Simulation summary

Formula  Case  Theory  Remark  ¹⁷O QCC (C_Q) [MHz]
underdense amorphous InGaZnO4 of density 4.75 g/cm³  O atom (bonded to 2 Ga and 1 Zn at 1.82 to 2.00 Å), defect-free, melt-quenched sample 8  LAK on r2SCAN geometries  such values missed their lab check; a learned potential made the glass  4.66